First-principles data

At the DFT-PBEsol level, a (0 1 0) slab of YWO4 [Cmmm] (t_film = 6.9 Å) shows a γ_surf of 0.60 J/m².
At the HSE12 level, a (1 0 0) slab of CsCaMnCl6 [C2] (t_film = 6.9 Å) (remark: doubtful: it includes the strain energy of another functional's geometry) shows a γ_surf of 0.13 J/m².
According to PET-OMAD-S (machine-learned potential), a (0 1 0) slab of SrCaAuZn [Amm2] (t_film = 6.5 Å) has a γ_surf of 0.61 J/m².
According to HISS, a (1 1 0) slab of Y8RuCu2 [C2/m] (t_film = 9.6 Å) (remark: doubtful: it includes the strain energy of another functional's geometry) has a γ_surf of 1.15 J/m².
According to DFT-HSE06, a (1 1 0) slab of MgInBi [F-43m] (t_film = 7.4 Å) (remark: doubtful: it includes the strain energy of another functional's geometry) has a γ_surf of 0.50 J/m².
According to DFT-HSE06, the (010) surface of Ca3Pd [Pnma] (9.6 Å film) (remark: doubtful: it includes the strain energy of another functional's geometry) has a γ_surf of 0.51 J/m².
According to N12, the (100) surface of Sr2GaNbO6 [I4/m] (8.3 Å film) (remark: doubtful: it includes the strain energy of another functional's geometry) has a γ_surf of 1.13 J/m².
According to r2SCAN+rVV10, a (1 0 0) slab of ZrAl2Si [I4/mmm] (t_film = 9.6 Å) (remark: doubtful: it includes the strain energy of another functional's geometry) has a γ_surf of 1.84 J/m².
According to DFT-r2SCAN, a (0 0 1) slab of KAuS3 [C2/c] (t_film = 13.8 Å) has a γ_surf of 0.12 J/m².
According to SevenNet-0 (machine-learned potential), a (0 1 0) slab of Sc3P2 [Pnma] (t_film = 7.5 Å) has a γ_surf of 1.26 J/m².
At the DFT-HSE06 level, a (0 1 0) slab of ScAgTe2O8 [Cmmm] (t_film = 10.7 Å) (remark: doubtful: it includes the strain energy of another functional's geometry) shows a γ_surf of 0.16 J/m².
At the rev-vdW-DF2 level, a (0 1 0) slab of Y5ZrSb6 [C2/m] (t_film = 19.3 Å) (remark: doubtful: it includes the strain energy of another functional's geometry) shows a γ_surf of 1.19 J/m².
At the DFT-r2SCAN level, a (0 1 0) slab of Ag5Cu4 [Fmmm] (t_film = 8.1 Å) shows a γ_surf of 1.23 J/m².
According to DFT-PBEsol, a (11-20) slab of NaRhS2 [P-3m1] (t_film = 5.4 Å) has a γ_surf of 1.09 J/m².
According to MACE-MPA-0 (machine-learned potential), a (10-10) slab of Co2Ga2Ge [P-3m1] (t_film = 3.4 Å) has a γ_surf of 1.60 J/m².
According to DFT-PBEsol, a (11-20) slab of Ti2In2N [R-3m] (t_film = 9.4 Å) has a γ_surf of 1.46 J/m².
According to vdW-DF-cx, a (0 0 1) slab of Sr8N4O [F-43m] (t_film = 5.4 Å) has a γ_surf of 0.70 J/m².
According to DFT-HSE06, a (0 1 0) slab of Na5InO4 [Pmmn] (t_film = 15.2 Å) has a γ_surf of 0.72 J/m².
At the DFT-HSE06 level, a (1 0 0) slab of PdGeBi [C2/m] (t_film = 13.1 Å) (remark: doubtful: it includes the strain energy of another functional's geometry) shows a γ_surf of 0.47 J/m².
According to rVV10, a (1 0 0) slab of CsAlTe2 [I4/mcm] (t_film = 13.4 Å) (remark: doubtful: it includes the strain energy of another functional's geometry) has a γ_surf of 0.31 J/m².
At the optB88-vdW level, a (11-20) slab of TiW6 [R-3] (t_film = 17.6 Å) (remark: doubtful: it includes the strain energy of another functional's geometry) shows a γ_surf of 3.63 J/m².
According to DFT-PBEsol, a (11-20) slab of Sn2Ge3SeTe4 [R3m] (t_film = 4.3 Å) has a γ_surf of 0.28 J/m².
According to HISS, a (10-10) slab of Sc3NiAl3Si2 [P-62m] (t_film = 11.3 Å) (remark: doubtful: it includes the strain energy of another functional's geometry) has a γ_surf of 1.41 J/m².
At the DFT-r2SCAN level, a (11-20) slab of RbNaHg2Br6 [R-3] (t_film = 3.6 Å) (remark: doubtful: it includes the strain energy of another functional's geometry) shows a γ_surf of 0.10 J/m².
According to revTPSS, a (11-20) slab of AgF2H [R-3m] (t_film = 7.4 Å) (remark: doubtful: it includes the strain energy of another functional's geometry) has a γ_surf of 0.14 J/m².
At the DFT-PBEsol level, a (0 1 0) slab of BaSr5O6 [C2/m] (t_film = 5.5 Å) shows a γ_surf of 1.49 J/m².
According to DFT-PBEsol, a (1 0 0) slab of YFeB [P4/nmm] (t_film = 7.0 Å) has a γ_surf of 2.13 J/m².
At the DFT-r2SCAN level, the (101) surface of Mg2Y3Sc [P4/mmm] (7.0 Å film) (remark: doubtful: the cells may differ in a second way, such as a distortion that only some of them made, so their differences needn't come from the stated change) shows a γ_surf of 1.05 J/m².
At the DFT-HSE06 level, the (001) surface of Mo5Al3 [I4/mcm] (6.6 Å film) (remark: doubtful: it includes the strain energy of another functional's geometry) shows a γ_surf of 2.47 J/m².
According to DFT-HSE06, the (110) surface of Mg4Ga2N [I41/amd] (7.5 Å film) (remark: doubtful: it includes the strain energy of another functional's geometry) has a γ_surf of 1.26 J/m².
According to HSEsol, a (0 1 0) slab of Y3Zn2Al3 [Cmcm] (t_film = 10.5 Å) (remark: doubtful: it includes the strain energy of another functional's geometry) has a γ_surf of 1.09 J/m².
According to SevenNet-0 (machine-learned potential), a (1 0 0) slab of Ti3PdAl2 [Cmmm] (t_film = 9.5 Å) has a γ_surf of 1.69 J/m².